With r²SCAN+D3(BJ), we obtain for an ultrathin sheet of Mo$_2$SSe$_3$ [Pmc2$_1$] (2 ML) a theoretical smallest direct gap of 1.328 eV.